We ran LDA on Sr$_3$ZnGa$_3$Si$_2$ (space group P$\bar{6}$2m) and found that its electronic DOS in a window of about ±0.2 eV centered on the Fermi energy is 0.358 states/eV per atom.

We ran SCAN on ordered YSb$_{0.2}$As$_{0.8}$ (space group Immm) and found that its electronic DOS in a window of about ±0.2 eV centered on the Fermi energy is 0.093 states/eV per atom.

When Zr6CoIn2 (space group P-62m) is calculated with LDA, the electronic DOS in a window of about ±0.2 eV centered on the Fermi energy is 1.324 states/eV per atom.

We ran optB88-vdW on Pt2Co3 (space group R-3m) and found that its electronic DOS in a window of about ±0.2 eV centered on the Fermi energy is 1.020 states/eV per atom, its spin polarization P close to the Fermi level is -64.32 % and its maximum spin magnetic moment on a single atom is 1.810 Bohr magnetons.

When VMo$_5$Ge$_2$ (space group P$\bar{4}$m2) (keeping the TiMo$_5$Ge$_2$ lattice) is calculated with HSE06, the electronic DOS in a window of about ±0.2 eV centered on the Fermi energy is 0.406 states/eV per atom.

We ran r²SCAN on BaSrGa2Al2 (space group P4mm) (remark: doubtful) and found that its electronic DOS in a window of about ±0.2 eV centered on the Fermi energy is 0.154 states/eV per atom.

When ScZr4Al (space group Cmmm) is calculated with r²SCAN, the electronic DOS in a window of about ±0.2 eV centered on the Fermi energy is 1.268 states/eV per atom, the G$_{VRH}$ is 31.47 GPa, the isotropic Young's modulus in the Voigt–Reuss–Hill (VRH) scheme is 84.21 GPa, the ν (Hill average) is 0.338, the longitudinal wave speed c$_L$ in a polycrystal is 4.836 km/s and the polycrystalline transverse sound velocity is 2.393 km/s.

We ran HSE06 on Ni2LaSrSb2 (space group P-3m1) and found that its electronic DOS in a window of about ±0.2 eV centered on the Fermi energy is 0.270 states/eV per atom, its G$_{VRH}$ is 31.02 GPa, its isotropic Young's modulus in the Voigt–Reuss–Hill (VRH) scheme is 81.25 GPa, its stiffness matrix element C11 is 127.5 GPa, its stiffness matrix element C12 is 81.44 GPa and its stiffness matrix element C13 is 36.65 GPa.

When NaIr$_2$ (space group Fd$\bar{3}$m) (keeping the NaPt$_2$ lattice) is calculated with MS-PBEl, the electronic DOS in a window of about ±0.2 eV centered on the Fermi energy is 1.816 states/eV per atom.

When AlB (space group R3m) is calculated with r²SCAN, the electronic DOS in a window of about ±0.2 eV centered on the Fermi energy is 0.174 states/eV per atom, the mean carrier speed at the Fermi energy is 12.56 10⁵ m/s, the direction-averaged Drude plasma frequency is 8.459 eV, the Drude ħω_p (ab-plane component) is 8.000 eV, the intraband plasma energy for polarisation parallel to the c axis is 9.310 eV and the ρ × λ (directional average) is 9.550 10⁻¹⁶ Ω m².

We ran r²SCAN on BaAl2H2 (space group P-3m1) (on the lattice of BaGa2H2) and found that its electronic DOS in a window of about ±0.2 eV centered on the Fermi energy is 0.069 states/eV per atom, its direction-averaged Drude plasma frequency is 1.745 eV, its Drude ħω_p (ab-plane component) is 1.881 eV, its intraband plasma energy for polarisation parallel to the c axis is 1.435 eV, its ρ × λ (directional average) is 94.64 10⁻¹⁶ Ω m² and its (ρλ)_ab is 83.17 10⁻¹⁶ Ω m².

We ran PBEsol on MgCd$_2$Sn (space group P4/mmm) (keeping the MgAg$_2$Sn lattice) and found that its electronic DOS in a window of about ±0.2 eV centered on the Fermi energy is 0.339 states/eV per atom and its mean carrier speed at the Fermi energy is 12.17 10⁵ m/s.